Calculated properties

Crystal  Space group  Case  Theory  Remark  Result
IrGe  P213  on the lattice of CoGe  r2SCAN  -  DOS within ~0.2 eV of E_F 0.090 states/eV per atom
RuTi3CN  Amm2  on the lattice of HfTi3CN  HSE06  -  DOS within ~0.2 eV of E_F 0.407 states/eV per atom
Ti4N3  Cmmm  -  rMS-RPBEl  -  DOS within ~0.2 eV of E_F 0.509 states/eV per atom
SrPtSi3  I4mm  -  PBEsol+SOC  -  DOS within ~0.2 eV of E_F 0.294 states/eV per atom
Pt3Cu  P4/mmm  -  WC+SOC  -  DOS within ~0.2 eV of E_F 1.293 states/eV per atom; average band velocity magnitude at E_F 3.142 10⁵ m/s
Ag3CuAl4  P4/mmm  on the lattice of Ru3CuAl4  HSE06  -  DOS within ~0.2 eV of E_F 0.252 states/eV per atom
Fe3MnB2  Fmm2  -  r2SCAN  -  DOS within ~0.2 eV of E_F 0.511 states/eV per atom; spin polarization around the Fermi energy -22.59 %; largest local spin magnetic moment μ_spin 2.724 μB
Sc2Cu3In2  R-3m  -  N12  -  DOS within ~0.2 eV of E_F 0.652 states/eV per atom
SrMgCu2Zn2  P-3m1  -  AM05  -  DOS within ~0.2 eV of E_F 0.444 states/eV per atom
AgSn  Amm2  -  r2SCAN+SOC  -  DOS within ~0.2 eV of E_F 0.307 states/eV per atom
PtAlO2  R-3m  -  BEEF-vdW  -  DOS within ~0.2 eV of E_F 0.152 states/eV per atom; average band velocity magnitude at E_F 6.945 10⁵ m/s; isotropic shear modulus μ (Hill approximation) 107.4 GPa; Young's modulus (Voigt–Reuss–Hill average) 274.0 GPa; elastic tensor component C11 345.7 GPa; elastic tensor component C12 119.4 GPa
MnIrGa  I4mm  -  rev-vdW-DF2  not the ground state  DOS within ~0.2 eV of E_F 0.685 states/eV per atom; average band velocity magnitude at E_F 2.831 10⁵ m/s; spin polarization around the Fermi energy 54.82 %; largest local spin magnetic moment μ_spin 1.326 μB
TaW2MoP4  C2  -  HSE06  -  DOS within ~0.2 eV of E_F 0.441 states/eV per atom
BaScGa  P4/nmm  -  PBEsol  -  DOS within ~0.2 eV of E_F 0.585 states/eV per atom; isotropic shear modulus μ (Hill approximation) 17.77 GPa; Young's modulus (Voigt–Reuss–Hill average) 45.62 GPa; elastic tensor component C11 64.89 GPa; elastic tensor component C12 11.68 GPa; elastic tensor component C13 26.85 GPa
PtAl  Pm-3m  on the lattice of PtCu  LAK  -  DOS within ~0.2 eV of E_F 0.304 states/eV per atom; average band velocity magnitude at E_F 10.88 10⁵ m/s
VSiSb  P4/nmm  -  LDA  -  DOS within ~0.2 eV of E_F 0.270 states/eV per atom
Ga3Al2N4Sb  R3m  -  r2SCAN  doubtful  DOS within ~0.2 eV of E_F 0.133 states/eV per atom
B2 VRu  Pm-3m  -  vdW-DF-cx  -  DOS within ~0.2 eV of E_F 1.633 states/eV per atom; average band velocity magnitude at E_F 2.979 10⁵ m/s
CrB-type YSi  -  -  HSE12  -  DOS within ~0.2 eV of E_F 0.389 states/eV per atom; average band velocity magnitude at E_F 5.672 10⁵ m/s
Si3Ge2Sn  P3m1  -1.6% uniaxial strain along [0001]  PBEsol  -  DOS within ~0.2 eV of E_F 0.096 states/eV per atom; ΔE vs. the undeformed cell 2.678 meV per atom; uniaxial stress (tension positive) -2.282 GPa
CaPdAs  P-6m2  -  rMS-RPBEl  -  DOS within ~0.2 eV of E_F 0.432 states/eV per atom; average band velocity magnitude at E_F 6.667 10⁵ m/s
TaRu  P4/nmm  on the lattice of VRu  PBEsol  -  DOS within ~0.2 eV of E_F 0.623 states/eV per atom; average band velocity magnitude at E_F 4.594 10⁵ m/s; direction-averaged ω_p 5.993 eV; unscreened plasma energy in the basal plane 6.384 eV; unscreened plasma frequency along c 5.124 eV; direction-averaged ρλ 8.361 10⁻¹⁶ Ω m²
ScAsTe  P4/nmm  -  PBEsol  -  DOS within ~0.2 eV of E_F 0.346 states/eV per atom; isotropic shear modulus μ (Hill approximation) 44.57 GPa; Young's modulus (Voigt–Reuss–Hill average) 112.7 GPa; elastic tensor component C11 146.4 GPa; elastic tensor component C12 70.04 GPa; elastic tensor component C13 44.34 GPa
Sb4AlNAs4  I-4  -  LDA  -  DOS within ~0.2 eV of E_F 0.150 states/eV per atom